Computed values

the reaction COOH* → CO2* + H* on Al-terminated Al3Ta(110) by optB88-vdW//rev-vdW-DF2 (remark: not checked against measurements) => reaction energy (each species adsorbed separately) -0.15 eV
bare Mo(110), reaction Hf(NMe2)4 → C8H23HfN4* + H* (by C-H scission; Hf(NMe2)4 = tetrakis(dimethylamido)hafnium) at a full inhibitor layer of pyridine (bound by pyridine → C5H4N* + ½ H2; 4.6 per nm²), 1.54 nm² cell by optB88-vdW//r2SCAN+rVV10 (remark: not checked against measurements; a product has no bond to the surface, and might desorb) => reaction energy (from the separated reactants to the adsorbed products) 0.15 eV
the reaction SiCl2F* → SiCl2* + F* on Si-terminated tetragonal WSi2(112) by rev-vdW-DF2 (remark: not checked against measurements) => reaction energy (each species adsorbed separately) -0.28 eV
hydrogenated amorphous silicon carbonitride (SiCN:H) with 39% H (modelled as Si36N22C28H54), reaction Si-C + CH3OH → Si-OCH3 + H-C of one molecule with one Si-C bond, mean over 3 typical bonds by PBE0-D3(BJ) on r2SCAN+rVV10 geometries (remark: the same calculation in r2SCAN+rVV10 missed its lab check on reaction energies; the glass is a bond-switching model; many such bonds gave no path) => reaction energy (from the free gas and the empty glass, negative if favourable) 0.69 eV
β-Mo$_{2}$N(001) surface reaction Mo(NH$_{2}$)F$_{4}$(ad) + H(ad) → Mo(NH$_{2}$)F$_{3}$(ad) + HF(ad) (Mo/N termination) by r2SCAN+rVV10//rev-vdW-DF2 (remark: this method puts whole depositions too far uphill; may include the slab's own magnetism) => reaction energy (each species adsorbed separately) 1.26 eV
splitting of chemisorbed RuCl2(CO)2 into adsorbed RuCl(CO)2 and a chlorine adatom on Al-terminated RuAl(100) by optB88-vdW//rev-vdW-DF2 (remark: this method puts whole depositions too far uphill) => reaction energy (each species adsorbed separately) -0.66 eV
the reaction Al(acac)(CH3)* → Al(acac)* + CH3* on Rh(211), acac: acetylacetonate by optB88-vdW//rev-vdW-DF2 (remark: this method puts whole depositions too far uphill) => reaction energy (each species adsorbed separately) -0.41 eV
reaction cyclo[CCHCHCHCH]* → cyclo[CCCHCHCH]* + H* on Si-terminated ZrSi2(021) (axes c < a < b) by r2SCAN+rVV10//rev-vdW-DF2 (remark: not checked against measurements) => reaction energy (each species adsorbed separately) -0.38 eV
reaction ScCp3* → Sc(cyclo[CCHCHCHCH])Cp2* + H* on Al/Sc-terminated Al3Sc(111) by optB88-vdW//rev-vdW-DF2 (remark: this method puts whole depositions too far uphill; the surface itself rearranges) => reaction energy (each species adsorbed separately) -0.93 eV
reaction Ir(MeCp)(cod)* + O* → Ir(cod)* + cyclo[C(CH3)(O)CHCHCHCH]* on Ir(111), cod: 1,5-cyclooctadiene by RPBE//rev-vdW-DF2 (remark: this method puts whole depositions too far uphill) => reaction energy (each species adsorbed separately) -1.72 eV
Si$_{0.5}$Ge$_{0.5}$(100)(2×1) with two H per dimer (one on each atom), etch step (*Ge)SiH3 → *GeH + SiH2(g) (SiH2 leaving; once the site has reacted with 2 H2), Si–H = 1.48/1.48/1.49 Å and Si–Ge = 2.39 Å at the reacting Si before scission of its 1.48 and 2.39 Å bonds, 1.22 nm² supercell by HSE06-D3(BJ)//r2SCAN+rVV10 (remark: r2SCAN+rVV10 missed its lab check on desorption; may include the relief of strain in an etched pit; one random arrangement of the alloy) => reaction energy (to the separated products) 3.02 eV
the reaction Ti(CH3)* → Ti* + CH3* on Al-terminated γ-TiAl(110) by optB88-vdW//rev-vdW-DF2 (remark: this method puts whole depositions too far uphill) => reaction energy (each species adsorbed separately) 0.66 eV
Cu(111) (clean surface), reaction [C5H7O2]* + Hf(NEtMe)4 → NEtMe* + [C5H7O2]Hf(NEtMe)3* (Hf(NEtMe)4 = tetrakis(ethylmethylamido)hafnium) at a full inhibitor layer of acetylacetone (enol) (bound by Hacac → C5H7O2* + ½ H2; 2.7 per nm²), less one molecule per cell,, simulation cell cross-section 1.48 nm² by optB88-vdW//r2SCAN+rVV10 (remark: not checked against measurements; a product has no bond to the surface, and might desorb) => reaction energy (from the separated reactants to the adsorbed products) -2.30 eV
amorphous InGaZnO$_{4}$ film surface with an areal OH density of 6.9/nm², reaction [C4H9S]* + Ru(tmm)(CO)3 → [C4H9S]Ru(tmm)(CO)2* + CO (Ru(tmm)(CO)3 = tricarbonyl(trimethylenemethane)ruthenium) at a full inhibitor layer of butanethiol (bound by BuSH + OH* → C4H9S* + H2O; 5.2 per nm²), simulation cell cross-section 1.16 nm² by rev-vdW-DF2//r2SCAN+rVV10 (remark: not checked against measurements; one patch of a glass that a learned potential made; the slab has a lower form) => reaction energy (from the separated reactants to the adsorbed products) 2.61 eV, reaction energy (from the separated reactants to the separated products) 2.30 eV
NH$_{2}$/NH-terminated amorphous Si$_{3}$N$_{4}$ (4.3 NH$_{2}$/nm², 4.3 NH/nm²), reaction Mo(CO)6 → Mo(CO)5* + CO at a full inhibitor layer of benzenethiol (bound by PhSH + NH2* → C6H5S* + NH3; 3.4 per nm²), less one molecule per cell,, simulation cell cross-section 1.16 nm² by r2SCAN+rVV10 (remark: not checked against measurements; its edge-sharing tetrahedra may be unusually reactive; one patch of a glass that a learned potential made; the slab has a lower form) => reaction energy (from the separated reactants to the adsorbed products) 0.12 eV, reaction energy (from the separated reactants to the separated products) 0.24 eV
model native oxide of Cu: Cu$_{2}$O(100), bridging OH coverage 5.6 per nm², reaction [C5H7O2]* + Hf(NMe2)4 → NMe2* + [C5H7O2]Hf(NMe2)3* (Hf(NMe2)4 = tetrakis(dimethylamido)hafnium) at a full inhibitor layer of acetylacetone (enol) (bound by Hacac + OH* → C5H7O2* + H2O; 2.8 per nm²), simulation cell cross-section 1.43 nm² by r2SCAN+rVV10 (remark: not checked against measurements; a surface atom is drawn up, over an unknown barrier; in the adsorbed product the ligand only bridges to the surface) => reaction energy (from the separated reactants to the adsorbed products) -0.02 eV
clean CoSi$_{2}$(111) surface with Si-Co-Si trilayer termination, reaction MoO2Cl2 → MoOCl2* + O*, simulation cell cross-section 1.10 nm² by RPBE//r2SCAN+rVV10 (remark: not checked against measurements; other bonds change too) => reaction energy (from the separated reactants to the adsorbed products) -0.66 eV
amorphous Al$_{2}$O$_{3}$ film surface with an areal OH density of 7.2/nm², reaction MoOF4 → MoOF3* + F* at a full inhibitor layer of acetylacetone (enol) (bound by Hacac + OH* → C5H7O2* + H2O; 3.6 per nm²), less one molecule per cell,, simulation cell cross-section 1.11 nm² by rev-vdW-DF2//r2SCAN+rVV10 (remark: not checked against measurements; in the adsorbed product the ligand only bridges to the surface; one patch of a glass that a learned potential made; the slab has a lower form) => reaction energy (from the separated reactants to the adsorbed products) -1.30 eV
elementary step CH$_{2}$CCC* → CH$_{2}$C* + C2* on the Ni/Si termination of NiSi(111) in the presence of 13.0 preadsorbed Si atoms/nm², cell cross-section 1.16 nm^2 by optB88-vdW//rev-vdW-DF2 (remark: not checked against measurements; the surface itself rearranges) => reaction energy (each species adsorbed separately) 0.19 eV
amorphous TiO$_{2}$ film surface with an areal OH density of 4.1/nm², reaction O-[C3H9Si]* + Hf(NMe2)4 → O-Hf(NMe2)3* + [C3H9Si]NMe2 (Hf(NMe2)4 = tetrakis(dimethylamido)hafnium) at a full inhibitor layer of (dimethylamino)trimethylsilane (bound by SiMe3(NMe2) + H* → SiC3H9* + C2H7N; 3.4 per nm²), simulation cell cross-section 1.46 nm² by HSE06-D3(BJ)//r2SCAN+rVV10 (remark: not checked against measurements; one patch of a glass that a learned potential made) => reaction energy (from the separated reactants to the adsorbed products) -0.21 eV, reaction energy (from the separated reactants to the separated products) -0.52 eV
amorphous SiO2 with 4.1 OH per nm², reaction OH* + APTES → C9H22NO3Si* + H2O (APTES = (3-aminopropyl)triethoxysilane), 1.45 nm² cell by HSE06-D3(BJ)//r2SCAN+rVV10 (remark: not checked against measurements; one patch of a glass that a learned potential made; the slab has a lower form) => reaction energy (from the separated reactants to the adsorbed products) -1.17 eV, reaction energy (from the separated reactants to the separated products) -0.29 eV, desorption energy of the gaseous product 0.88 eV
pristine TiN(100), reaction [C2H6N]* + Ru(chd)(CO)3 → [C2H6N]Ru(chd)(CO)2* + CO (Ru(chd)(CO)3 = tricarbonyl(1,3-cyclohexadiene)ruthenium) at a full inhibitor layer of bis(dimethylamino)dimethylsilane (bound by SiMe2(NMe2)2 → SiC4H12N* + C2H6N*; 1.1 per nm²), simulation cell cross-section 1.78 nm² by optB88-vdW//r2SCAN+rVV10 (remark: not checked against measurements; its electronic state is in doubt) => reaction energy (from the separated reactants to the adsorbed products) 0.38 eV, reaction energy (from the separated reactants to the separated products) 0.55 eV
CCHCCHO* + O* → CCHCCO* + OH* on Ru(10$\bar{1}$5) by RPBE//rev-vdW-DF2 (remark: not checked against measurements) => reaction energy (each species adsorbed separately) 0.43 eV
dissociation of adsorbed CH$_{3}$NC into adsorbed CH$_{2}$NC and an adsorbed H atom on Si-terminated MnP-type RhSi(011) (axes b < a < c) by r2SCAN+rVV10//rev-vdW-DF2 (remark: not checked against measurements) => reaction energy (each species adsorbed separately) 0.04 eV
the reaction Co(iPr-amd)2* + H* → Co(iPr-amd)* + HiPr-amd* on Co(0001), HiPr-amd: N,N'-diisopropylacetamidine, iPr-amd: N,N'-diisopropylacetamidinate by RPBE//rev-vdW-DF2 (remark: this method puts whole depositions too far uphill) => reaction energy (each species adsorbed separately) -0.20 eV
step AlI$_{3}$(ad) + [Ni(tmeda)Cl$_{2}$](ad) → AlClI$_{3}$(ad) + [Ni(tmeda)Cl](ad) at the Al/Ni-terminated (110) face of NiAl, tmeda: tetramethylethylenediamine by r2SCAN+rVV10//rev-vdW-DF2 (remark: this method puts whole depositions too far uphill; an adsorbate has partly split) => reaction energy (each species adsorbed separately) -1.30 eV
dimerized Si(100)-(2×1) with one terminal Si-H bond per dimer atom, etch step (*Si)2(*SiH)SiH + F2(g) → (*Si)(*SiH)SiHF + *SiF (F2 breaking the Si-Si back bond; biaxially strained by +2%), supercell cross-section 1.23 nm² by HSE06-D3(BJ)//r2SCAN+rVV10 (remark: not checked against measurements) => reaction energy (from the separated reactants to the product) -6.86 eV
amorphous hydrogenated silicon carbide (a-SiC:H) containing 42 at.% hydrogen (Si$_{40}$C$_{44}$H$_{60}$ model), reaction Si-CH3 + H2 → Si-H + CH4 of one molecule with one Si-CH3 bond, at a representative 1.86 Å Si–C bond, with the attacked Si coordinated by 4 C, and the leaving C by 3 H and 1 Si at 107°, 113° and 114° to that bond by PBE0-D3(BJ) on r2SCAN+rVV10 geometries (remark: the same calculation in r2SCAN+rVV10 missed its lab check on reaction energies; the glass is a bond-switching model) => reaction energy (from the free gas and the empty glass, with the by-product removed to the gas, negative if favourable) -0.22 eV
reaction SiC* → C* + Si* on Si-terminated NbSi2(10-12) by RPBE//rev-vdW-DF2 (remark: not checked against measurements) => reaction energy (each species adsorbed separately) 0.85 eV
splitting of surface-bound CHCCH into surface-bound CHCC and one hydrogen adatom on the molybdenum/silicon-terminated (110) face of tetragonal MoSi$_{2}$ by rev-vdW-DF2 (remark: not checked against measurements) => reaction energy (each species adsorbed separately) 0.95 eV
the reaction Ru(tmm)* → Ru(CH2C(CH)CH2)* + H* on Ru/Si-terminated CsCl-type RuSi(110), tmm: trimethylenemethane by rev-vdW-DF2 (remark: this method puts whole depositions too far uphill) => reaction energy (each species adsorbed separately) 0.26 eV
bare W(110), reaction Mo(CO)6 → Mo(CO)6* (between the inhibitors) at a full inhibitor layer of 2,2,6,6-tetramethyl-3,5-heptanedione (enol) (bound by Hthd → C11H19O2* + ½ H2; 1.3 per nm²), 1.48 nm² cell by rev-vdW-DF2//r2SCAN+rVV10 (remark: not checked against measurements) => reaction energy (from the separated reactants to the adsorbed products) -3.16 eV